First-principles data

With LAK on r²SCAN geometries, we obtain for an O atom (bonded to 2 In and 2 Zn at 1.99 to 2.26 Å) in low-density amorphous InGaZnO4 (5.24 g/cm³) (defect-free, melt-quenched sample 1) (remark: such values missed their lab check; a learned potential made the glass) a ¹⁷O C_Q of -1.46 MHz.
Calculations on a free-standing 0.67 nm thick (110) film of Rh [Fm-3m] (5 atomic layers, with 9.8 N atoms/nm² adsorbed in an ordered layer on the top face) with r²SCAN (remark: magnetic here, unlike the bulk, perhaps spuriously) yield a N height above the topmost atom of the film of -0.12 Å and a shortest N(ads)–Rh interatomic distance of 1.91 Å.
Calculations on a Ga atom (bonded to 3 I) of gaseous gallium triiodide (GaI3) (free molecule) with r²SCAN on r²SCAN+rVV10 geometries yield a ground-state Bader charge of Ga of 0.99 e and a Bader charge of Ga with the core hole (hole charge included) of 1.00 e.
Calculations on a freestanding (110)-oriented Hf0.5Zr0.5O2 thin film 6 cation layers thick, cut from the ferroelectric orthorhombic Pca2_1 phase (spontaneous polarization along c, Hf/Zr/Hf/Zr plane sequence, bare slab) with r²SCAN+rVV10 (remark: not checked against measurements) yield a mean nearest-neighbor cation–anion distance in cation layer 1 from the surface (two-face average) of 2.068 Å, a mean nearest-neighbor cation–anion distance in cation layer 2 from the surface (two-face average) of 2.131 Å and a mean nearest-neighbor cation–anion distance in cation layer 3 from the surface (two-face average) of 2.136 Å.
Calculations on O solute atom at the [1-10]-axis Σ3 symmetric tilt CSL boundary on the (112) plane of bcc Mo (one impurity atom per 0.73 nm²) with GGA-PBEsol (remark: the same calculation in r2SCAN missed its lab check) yield a solute binding energy at the most stable site relative to an interstitial site in bulk Mo, negative if bound of -1.52 eV.
With r²SCAN+rVV10//rev-vdW-DF2, we obtain for splitting of chemisorbed TaBr3 into adsorbed TaBr2 and a bromine adatom on Al-terminated Al3Ta(110) (remark: the same calculation in rev-vdW-DF2 missed its lab check) a forward barrier E_a,fwd, referenced to the adsorbed reactant of 0.33 eV.
Calculations on the gas-phase reaction AsMe2 → AsMe + Me with PBE0-D3(BJ) yield a bond dissociation enthalpy, ΔH_298 of 250.0 kJ/mol and a ΔS of reaction at T = 298 K and p = 1 bar of 142 J/(mol K).
With rev-vdW-DF2, we obtain for Ti(CH3)Br3/γ-TiAl(110) (Al-terminated) (remark: this method missed its lab check) a formation energy relative to Ti(s), HBr(g), CH4(g) and H2(g) of -5.32 eV.
With rev-vdW-DF2, we obtain for the reaction IrCl(CO)2* → Ir(CO)2* + Cl* on Al/Ir-terminated IrAl(110) an Ir-Cl bond length in the transition state (breaking bond) of 3.21 Å, an abs(ν_imag) at the TS, rigid slab of 24 cm⁻¹, a net Bader charge of the adsorbate at the transition state of -1.63 e and a ZPE correction to the forward barrier of 0.00 eV.
With LDA, we obtain for tetragonal (P42/nmc) ZrO2 with La on 6.25% of the cation sites and H on 3.12% of the anion sites (stress-free, one quasi-random Zr30La2O62H2 cell) (remark: not checked against measurements) a tr(ε_∞)/3 of 5.59.
Calculations on the O-site N dopant in amorphous InGaZnO (In/Ga/Zn = 3/2/1) (O site originally coordinated by two Ga at 1.85 and 1.88 Å and one In at 2.20 Å) with HISS (remark: a learned potential made the glass; not checked against measurements, and a related check on crystals missed; a single hole may be bound too weakly; one site in one model) yield a donor level (0/+) below E_c of 1.52 eV, an acceptor level (-/0) below E_c of 0.63 eV, a donor level (0/+) above E_v of 1.86 eV and an acceptor level (-/0) above E_v of 2.75 eV.
With scalar-relativistic Hartree-Fock, we obtain for the nitrogen–iron neutral-atom pair in isolation (lowest electronic state found, unrestricted calculation) (remark: unlike r2SCAN's) a net number of unpaired spins at a separation of 0.2 Å of 3, a net number of unpaired spins at a separation of 0.25 Å of 3, a net number of unpaired spins at a separation of 0.3 Å of 3, a net number of unpaired spins at a separation of 1.1 Å of 3, a net number of unpaired spins at a separation of 1.2 Å of 5 and a net number of unpaired spins at a separation of 1.3 Å of 5.